Relaxed structures from a DFT study of the reaction Si3H8(g) → SiH(SiH3)2* + H* (dissociative adsorption) at facing atoms of two dimer rows (bare Si and bare Si) on clean Si(001)-2×1

They can include metastable forms, forms that only their symmetry keeps from distorting, and reference structures, such as a clean host or a free molecule. Many lattices were held, and may come from another functional. Learned potentials proposed many of the starting structures, and made any amorphous part.

A slab (40 H and 115 Si atoms), relaxed in r2SCAN+rVV10 with the first 64 atoms held:
155
Lattice="15.3748 0 0 0 15.3748 0 0 0 27.5" pbc="T T F"
H 1.922 0.789 6
H 5.766 0.789 6
H 9.609 0.789 6
H 13.453 0.789 6
H 1.922 3.055 6
H 5.766 3.055 6
H 9.609 3.055 6
H 13.453 3.055 6
H 1.922 4.633 6
H 5.766 4.633 6
H 9.609 4.633 6
H 13.453 4.633 6
H 1.922 6.899 6
H 5.766 6.899 6
H 9.609 6.899 6
H 13.453 6.899 6
H 1.922 8.476 6
H 5.766 8.476 6
H 9.609 8.476 6
H 13.453 8.476 6
H 1.922 10.742 6
H 5.766 10.742 6
H 9.609 10.742 6
H 13.453 10.742 6
H 1.922 12.32 6
H 5.766 12.32 6
H 9.609 12.32 6
H 13.453 12.32 6
H 1.922 14.586 6
H 5.766 14.586 6
H 9.609 14.586 6
H 13.453 14.586 6
Si 1.922 1.922 6.968
Si 5.766 1.922 6.968
Si 9.609 1.922 6.968
Si 13.453 1.922 6.968
Si 1.922 5.766 6.968
Si 5.766 5.766 6.968
Si 9.609 5.766 6.968
Si 13.453 5.766 6.968
Si 1.922 9.609 6.968
Si 5.766 9.609 6.968
Si 9.609 9.609 6.968
Si 13.453 9.609 6.968
Si 1.922 13.453 6.968
Si 5.766 13.453 6.968
Si 9.609 13.453 6.968
Si 13.453 13.453 6.968
Si 0 1.922 8.327
Si 3.844 1.922 8.327
Si 7.687 1.922 8.327
Si 11.531 1.922 8.327
Si 0 5.766 8.327
Si 3.844 5.766 8.327
Si 7.687 5.766 8.327
Si 11.531 5.766 8.327
Si 0 9.609 8.327
Si 3.844 9.609 8.327
Si 7.687 9.609 8.327
Si 11.531 9.609 8.327
Si 0 13.453 8.327
Si 3.844 13.453 8.327
Si 7.687 13.453 8.327
Si 11.531 13.453 8.327
Si 3.861 0 9.687
Si 7.624 0 9.682
Si 11.542 0 9.689
Si 15.311 0 9.679
Si 3.898 3.842 9.68
Si 7.669 3.841 9.683
Si 11.585 3.841 9.681
Si 15.36 3.843 9.685
Si 3.867 7.688 9.682
Si 7.636 7.687 9.682
Si 11.559 7.688 9.677
Si 15.32 7.688 9.679
Si 3.898 11.532 9.681
Si 7.669 11.533 9.684
Si 11.583 11.533 9.683
Si 15.359 11.532 9.686
Si 1.89 0 10.937
Si 9.572 0.002 10.949
Si 9.632 3.842 10.947
Si 1.9 7.688 10.936
Si 9.598 7.688 10.933
Si 1.948 3.849 10.951
Si 1.947 11.526 10.952
Si 9.63 11.531 10.952
Si 5.742 0 11.144
Si 13.426 0 11.139
Si 5.787 3.835 11.127
Si 13.476 3.835 11.129
Si 5.749 7.687 11.134
Si 13.436 7.687 11.131
Si 5.788 11.538 11.13
Si 13.475 11.538 11.13
Si 1.925 1.919 12.267
Si 9.608 1.924 12.277
Si 1.961 5.777 12.266
Si 9.654 5.772 12.251
Si 1.96 9.599 12.267
Si 9.647 9.601 12.259
Si 1.924 13.456 12.268
Si 9.608 13.454 12.276
Si 13.457 1.92 12.546
Si 5.749 5.753 12.525
Si 13.434 5.757 12.524
Si 5.748 9.62 12.529
Si 13.433 9.616 12.527
Si 13.458 13.454 12.547
Si 5.773 1.923 12.552
Si 5.772 13.453 12.551
Si 0.093 5.794 13.749
Si 7.8 5.79 13.717
Si 7.794 9.578 13.734
Si 0.11 1.805 13.804
Si 7.795 1.812 13.821
Si 3.744 2.023 13.799
Si 11.432 2.022 13.799
Si 3.736 5.706 13.798
Si 11.424 5.688 13.791
Si 0.092 9.579 13.751
Si 3.734 9.668 13.798
Si 11.422 9.679 13.794
Si 3.744 13.352 13.799
Si 11.432 13.357 13.798
Si 0.11 13.568 13.806
Si 7.794 13.566 13.819
Si 2.857 0 14.538
Si 10.546 0.003 14.534
Si 1.035 3.812 14.53
Si 1.034 11.56 14.533
Si 8.718 11.559 14.541
Si 8.72 3.817 14.553
Si 0.808 7.686 14.925
Si 10.849 7.682 14.883
Si 3.202 7.687 14.966
Si 8.464 7.679 14.966
Si 3.251 3.857 15.227
Si 10.949 3.85 15.237
Si 3.251 11.517 15.227
Si 10.939 11.525 15.227
Si 0.631 -0.001 15.263
Si 8.324 0.001 15.269
H 3.662 7.687 16.384
H 6.04 7.674 16.939
H 7.721 4.483 17.122
Si 7.523 7.622 17.099
H 7.844 10.722 17.484
Si 8.098 5.577 18.069
H 9.562 5.507 18.294
Si 8.243 9.514 18.26
H 9.721 9.496 18.381
H 7.379 5.353 19.348
H 7.631 9.597 19.61
